Computed values

Ti5B2Te (I4/mcm) was studied in DFT (r2SCAN), where its Ti 3d electron count per atom (filled states) equals 3.0, its occupied Ti 3d band centre relative to EF equals -1.40 eV, its B 2p electron count per atom (filled states) equals 2.7, its occupied B 2p band centre relative to EF equals -2.68 eV, its Te 5s electron count per atom (filled states) equals 1.6 and its occupied Te 5s band centre relative to EF equals -13.26 eV.

Within r2SCAN+rVV10, tetragonal InSb₂Te (P4/mmm) is found to have a partial DOS of In 5s states at EF per eV and In atom of 0.25, a partial DOS of In 5p states at EF per eV and In atom of 0.17, a partial DOS of Sb 5s states at EF per eV and Sb atom of 0.056, a partial DOS of Sb 5p states at EF per eV and Sb atom of 0.51, a partial DOS of Te 5s states at EF per eV and Te atom of 0.036 and a partial DOS of Te 5p states at EF per eV and Te atom of 0.29.

hexagonal Al₃FeSc₃Si₂ (P6̄2m) was studied in DFT (r2SCAN), where its partial DOS of Sc 3d states at EF per eV and Sc atom equals 0.27, its partial DOS of Fe 3d states at EF per eV and Fe atom equals 0.76, its partial DOS of Al 3p states at EF per eV and Al atom equals 0.067 and its partial DOS of Si 3p states at EF per eV and Si atom equals 0.071.

monoclinic ordered PbSe₀.₂S₀.₈ (C2/m) was studied in r2SCAN+rVV10 shifted to the HSE06 gap, where its refractive index n for 589 nm light polarised at 17° to the c axis equals 4.67, its refractive index for 589 nm light polarised parallel to the b-axis equals 4.67 and its principal refractive index at 589 nm (12° from a) equals 4.68.

monoclinic La₄P₂TeS (P2/m) was studied in r2SCAN+rVV10, where its ⟨q_Bader⟩(La) equals 1.63 e, its ⟨q_Bader⟩(P) equals -1.85 e, its ⟨q_Bader⟩(Te) equals -1.34 e and its ⟨q_Bader⟩(S) equals -1.47 e.

tetragonal Bi₂Y₄N (I4/mmm) was studied in r2SCAN+rVV10, where its interband part of Im ε(ω) at a photon energy of 3 eV equals 12 and its interband part of Im ε(ω) at a photon energy of 5 eV equals 11.

wurtzite-derived manganese germanium nitride was studied in hybrid DFT (HSE06), where its calculated Eg^dir equals 3.18 eV.

Within DFT (r2SCAN), CePa9O20 (P-1) is found to have a Pa 5f electron count per atom (filled states) of 1.7, an occupied Pa 5f band centre relative to EF of -3.07 eV, an O 2p electron count per atom (filled states) of 4.6 and an occupied O 2p band centre relative to EF of -6.03 eV.

orthorhombic In₂LaS₄ (Cmcm) was studied in DFT (r2SCAN), where its average imaginary part of the interband relative permittivity (800–2500 nm) equals 5.1.

Within DFT (r2SCAN), Pd6CuGa5 (P2/m) is found to have a volume-specific absorption cross-section σ_abs/V of a small sphere in H₂O (400–700 nm) of 32 μm²/μm³ and a volume-specific absorption cross-section σ_abs/V of a small sphere in H₂O (700–1350 nm) of 3.1 μm²/μm³.

magnetoplumbite-type CA6 was studied in r2SCAN shifted to the HSE06 gap, where its optical absorption edge at 1 μm⁻¹ (direct transitions only) equals 6.94 eV, its calculated absorption onset relative to the band gap equals 0.55 eV, its optical absorption edge at 10 μm⁻¹ (direct transitions only) equals 7.58 eV, its direct optical absorption coefficient α at λ = 589 nm equals 0.00 per μm and its ideal solar cell efficiency for a 0.5 μm thick absorber with direct absorption only equals 0.0 %.

Within DFT (r2SCAN), CsCl-type AuHo is found to have an elastic modulus c11 of 147 GPa, an elastic modulus c12 of 77.6 GPa and an elastic modulus c44 of 37.1 GPa.